First-principles data

According to LDA, In7N3As3Sb (Imm2) has a density of states within about 0.4 eV of the Fermi level of 0.157 states/eV per atom.
At the PBEsol level, orthorhombic AgPt6Hf (Cmmm) (Cmmm order) shows a density of states within about 0.4 eV of the Fermi level of 0.804 states/eV per atom and an energy relative to the P4/mmm order of 30.68 meV/atom.
According to r2SCAN+SOC, monoclinic Al4Ir6Rh3Ag3 (Cm) has a density of states within about 0.4 eV of the Fermi level of 0.788 states/eV per atom.
At the PBEsol level, tetragonal Nb5Ge3 (+1% biaxial strain in the (100) plane) shows a density of states within about 0.4 eV of the Fermi level of 0.456 states/eV per atom, an energy relative to the unstrained cell of 3.986 meV/atom and a mean in-plane stress, positive in tension of 3.822 GPa.
At the HSE06 level, USn3 (P4/mmm) shows a density of states within about 0.4 eV of the Fermi level of 0.443 states/eV per atom and a largest spin moment on one atom of 2.638 μB.
According to PBEsol, W2Mo2CrN5 (P3m1) (at 15 GPa) has a density of states within about 0.4 eV of the Fermi level of 0.589 states/eV per atom.
At the PBEsol level, FePtPdNi (Pmm2) (-3.6% biaxial strain in the (100) plane) shows a density of states within about 0.4 eV of the Fermi level of 0.936 states/eV per atom, a spin polarisation near the Fermi level of -54.85 %, a largest spin moment on one atom of 3.149 μB, an energy relative to the unstrained cell of 35.89 meV/atom and a mean in-plane stress, positive in tension of -12.75 GPa.
At the PBEsol level, monoclinic TaZrMg2N4 (P2/m) shows a density of states within about 0.4 eV of the Fermi level of 0.203 states/eV per atom.